Computed values

Task: estimate the transition-state theory on rev-vdW-DF2//r²SCAN+rVV10 result for the reaction Mo(cht)(CO)3 → C10H7MoO3* + H* (by C-H scission; Mo(cht)(CO)3 = tricarbonyl(cycloheptatriene)molybdenum) at a full inhibitor layer of acetic acid (bound by AcOH → C2H3O2* + ½ H2; 7.4 per nm²) on clean W(110) surface (1.48 nm² supercell, gas pressure 10 Pa) (remark: not checked against measurements; from a constrained structure, not a true saddle; the final products' energy is unknown; the inhibitors move aside, over an unknown barrier; with estimated vibrations).
Answer: log10 of the net rate per site in s⁻¹ at 150 °C, ignoring competing reactions -84.2, log10 of the net rate per site in s⁻¹ at 250 °C, ignoring competing reactions -69.0 and log10 of the net rate per site in s⁻¹ at 350 °C, ignoring competing reactions -58.7